aqueous-phase scission of the molybdenum–oxygen bond in MoO2(OH)-OMoO2OH (a molecular model for MoO3) by H3PO4, pathway with the entering group first bound to the metal, at 1 M etchant with 2 more explicit waters by r2SCAN-D4/SMD//B3LYP-D4 (remark: this method missed its lab check; includes the metal's uptake of water; the metal may hold too few waters; forms with a further bridge, which can be much lower, were left out) → ΔG of the product complex vs. separated reactants (25 °C) -5.9 kJ/mol
fluorite calcium fluoride, substitutional Rh impurity at the Ca site (Rh_Ca) by DD-RSH-CAM → shortest Rh–F bond length, q = +3 1.94 Å, off-centre displacement of the Rh atom at charge +3 0.00 Å, shortest Rh–F bond length, q = +2 1.89 Å, off-centre displacement of the Rh atom at charge +2 0.01 Å, shortest Rh–F bond length, q = +1 1.97 Å, off-centre displacement of the Rh atom at charge +1 0.00 Å
3C-gallium phosphide, vacancy on the P sublattice (V_P), net spin moment: 0 μB for charge +1, 1 μB for charge 0 by HISS (remark: one charge is never the lowest (negative U)) → mass-weighted atomic displacement between the relaxed +1 and 0 charge states 7.74 amu^½ Å, largest single-atom relaxation between charge states +1 and 0 0.66 Å
amorphous GaZnO_x (Ga/Zn = 1/5), metal atom (of those within 4 Å) whose 1s level changes most at interstitial H (charge +1) by HSE06 ΔSCF on r2SCAN geometries (remark: not checked against measurements; a learned potential made the glass; without the cell's charged background, about 0.2 eV higher per unit of positive charge; some sites include a lasting rearrangement of the glass) → mean Ga 2p core-level binding-energy shift over 6 Ga sites (relative to the Ga mean in the defect-free film) 0.33 eV, Ga 2p binding energy minus its mean value in the defect-free film (minimum over 6 Ga sites) -0.19 eV, Ga 2p binding energy minus its mean over Ga atoms in the defect-free film, highest of 6 sites where the atom in question is Ga 0.68 eV, mean Zn 2p core-level binding-energy shift over 22 Zn sites (relative to the Zn mean in the defect-free film) 0.19 eV, Zn 2p binding energy minus its mean value in the defect-free film (minimum over 22 Zn sites) -0.50 eV, Zn 2p binding energy minus its mean over Zn atoms in the defect-free film, highest of 22 sites where the atom in question is Zn 0.93 eV
amorphous In-Ga-Zn oxide (In:Ga:Zn = 2:1:1), O atom (bonded to 1 In and 2 Zn; to 2 In and 2 Zn without the defect; 2.84 Å from the defect) at an O vacancy with one H 2.2 Å away (charge -1; as H on metal; the missing O was bonded to 1 In and 2 Ga; the metals nearest to the vacant site are Ga at 1.0 Å, Ga at 1.8 Å, In at 2.7 Å, In at 3.0 Å and Zn at 3.4 Å) by r2SCAN meta-GGA (remark: not checked against measurements; a learned potential made the glass; metals trap two of the electrons, and in HSE06 such forms are almost never as stable as charge +1; without the cell's charged background, about 0.2 eV higher per unit of positive charge; with the core hole its sign may differ) → initial-state O 1s binding energy relative to the average for oxygen in the defect-free film -0.22 eV, initial-state chemical shift of the O 1s XPS binding energy from the same atom's defect-free value -0.15 eV
N adsorbed on Co/Si-terminated CoSi(100), 1.3 N atoms per nm², energetically preferred site by BEEF-vdW on rescaled rev-vdW-DF2 geometries (remark: the same calculation in rev-vdW-DF2 missed its lab check on pure metals; the clean slab may be magnetic) → adsorption energy of N relative to gas-phase NH3 − 3/2 H2 (negative = exothermic) 0.89 eV
ditantalum nitride (Ta2N) (space group P-31m, No. 162), bound B–vacancy pair, with the vacancy on the N site,, most stable of the inequivalent N sites, B next to 6 Ta, N vacancy formation counted, B source B2H6 → H2, removed N referenced to pure N by r2SCAN meta-GGA (remark: not checked against measurements) → energy of solution ΔE_sol (ZPE not included) 1.38 eV, ZPE-corrected solution energy 1.07 eV
gas-phase dissociative electron attachment e⁻ + FeCp(SiH3)(CO)2 → Fe(SiH3)(CO)2⁻ (rearranged) + Cp by PBE0-D3(BJ)//ωB97X-D3(BJ) (remark: not checked against measurements; the double hybrid and the other functionals disagree) → thermodynamic threshold (T = 0 K) 2.05 eV
amorphous In-Ga-Zn oxide (In:Ga:Zn = 1:3:6), O atom (bonded to 2 In and 2 Zn at 1.97 to 2.35 Å), defect-free, quenched sample 5 by HSE06 on r2SCAN geometries (remark: such values missed their lab check; a learned potential made the glass) → ¹⁷O quadrupole coupling C_Q (eQV_zz/h) 3.92 MHz
Ge(111) with each topmost Ge atom capped by a single H, band of the Ge-Si stretch of Si bonded to three C and Ge (mixed with the skeletal bend at Si bonded to three C and Ge; one mode per cell) at the reacting site after the step Ge-H* + SiMe3(NMe2) → Ge-SiMe3* + HNMe2, slab model with a cell area of 1.2 nm² by GGA-PBEsol (remark: the product may have lower forms) → ω_harm 318 cm-1
MoF6* + SiCl3* → MoF5* + SiCl3F* over the Mo/Si-terminated (110) surface of the tetragonal polymorph of MoSi2 by rev-vdW-DF2 (remark: this method missed its lab check; DFT didn't follow the whole path) → activation barrier from reactants adsorbed at infinite separation 0.58 eV
a-SiOₓ (x = 1.5, Si44O66 model), one N2 molecule, at one cell's bottleneck, in a ring of 6 Si and 6 O atoms, centred 1.96 Å from the nearest atom of the undisturbed glass, closest contact N to O 2.44 Å by rev-vdW-DF2 on r2SCAN+rVV10 geometries (remark: not checked against measurements; the glass is a bond-switching model) → permeation activation energy E_P (maximum along the most favorable pathway through the glass, measured from the free gas) 1.69 eV, migration barrier from the lowest-energy site to the highest saddle point on the most favorable path through the glass 2.01 eV